Calculations on the reaction Si2Cl6 → SiCl3* + SiCl3* (dissociative adsorption; SiCl3 = trichlorosilyl) on clean monoclinic HfO₂(1̄11) (in-plane supercell area of 1.31 nm²) with r2SCAN+rVV10 yield a length of the new Si-O bond in the product of 1.56 Å and a Si-Hf distance in the product between the atoms that were meant to bond of 3.32 Å.

With r2SCAN+rVV10, we obtain for the etch step (*C)2Si(OH)2 + H2O(g) + H2O(g) → (*C)Si(OH)3 + *CH + H2O(g) (H2O breaking the Si-C back bond, with a second H2O as the proton's relay; once the site has reacted with 1 H2O) on H-covered 4H-SiC(0001) with one adatom bound to each topmost Si (simulation cell of 0.98 nm²) (remark: on the hexagonally stacked one of this polytype's two terraces) a length of the new Si-O bond in the product of 1.63 Å and a length of the new C-H bond in the product of 1.09 Å.

Calculations on the reaction O-SiMe(OMe)2* + O3 → O-Si(OMe)2(OOOMe)* (oxidant's insertion; following O-H* + SiMe(OMe)3 → O-SiMe(OMe)2* + MeOH; the grafted Si is bonded to one O of the surface) on α-cristobalite SiO₂(101) with 4.9 single Si-OH groups per nm² (A = 1.63 nm² per surface cell) with r2SCAN+rVV10 (remark: other bonds change too) yield a length of the new Si-O bond in the product of 1.65 Å and a length of the new C-O bond in the product of 1.43 Å.